We ran r2SCAN with half a core hole on an O atom (neighbours Ga at 1.82 Å (which has 4 O), Zn at 1.99 Å (4 O), In at 2.10 Å (5 O)) in InGaZnO4 (amorphous, low density, 5.53 g/cm³) (defect-free, quenched sample 2, 1 eV broadening, energy scale calibrated to ZnO's measured peak) (remark: such values missed their lab check; a learned potential made the glass) and found that its O K-edge absorption onset at a cross section of 0.25 Mb is 531.51 eV, its centroid energy of the O K-edge absorption spectrum between 528 and 548 eV is 538.86 eV, its oxygen K-edge absorption peak energy (1st of 4 peaks) is 534.2 eV, its energy of the 2nd of 4 maxima in the oxygen K-edge X-ray absorption spectrum is 536.3 eV, its O K-edge XANES peak position (peak 3 of 4) is 539.4 eV and its O K-edge XAS peak position (4th of 4 peaks) is 545.4 eV.